Calculated properties

r2SCAN gives a nitrogen–vacancy defect pair (NO–VY) in cubic yttrium oxide in Ia-3, No. 206 (charge state +4, C1 symmetry) an average N–O bond length over 3 bonds to the defect N of 1.255 Å and a total spin magnetic moment of 0 μ_B.